Computed values

Formula	Space group	Method	Result
orthorhombic CrRhAs$_2$	Pmn2$_1$	r2SCAN	field gradient Vzz (Cr) -2.21 ×10²¹ V/m²; field gradient's asymmetry (Cr) 0.23; quadrupole coupling size (Cr) 8.02 MHz; highest NQR line (Cr) 4.04 MHz; field gradient Vzz (Rh) 0.97 ×10²¹ V/m²; field gradient's asymmetry (Rh) 0.85
Ac2O2(SO4)	C2/c	r2SCAN	mean electron mass 0.47 m_e